First-principles data

- HfS2 (space group P-3m1), on the lattice of PtS2: rev-vdW-DF2 DOS within ~0.2 eV of EF 0.082 states/eV per atom, shear modulus (VRH average) 58.55 GPa, E_VRH 151.7 GPa, single-crystal elastic constant C11 192.1 GPa, single-crystal elastic constant C12 59.75 GPa, single-crystal elastic constant C13 102.7 GPa
- intermetallic TiCoCu (space group No. 63): PBEsol DOS within ~0.2 eV of EF 0.429 states/eV per atom